DFT results

| Crystal | Symmetry | System | Functional | Remark | Result |
|---|---|---|---|---|---|
| SrPbTi2O6 | P4/mmm | at 9 GPa | r2SCAN | - | dilatation ΔV/V -4.201 % |
| NaC12 | P6/mmm | - | vdW-DF-cx | - | D(E) averaged from about 0.4 eV below to about 0.4 eV above E_F 0.130 states/eV per atom |
| Sn2Cr | P6422 | - | PBE | not the ground state; doubtful | spin polarization P close to the Fermi level 12.67 % |
| IrRu3 | P-6m2 | - | PBEsol | - | ρ 15.25 g cm⁻³; mean nearest-neighbor separation 2.629 Å; unit-cell parameter a 2.698 Å; unit cell dimension c 8.558 Å; average distance from the Ir site to its 12 nearest neighbors 2.690 Å |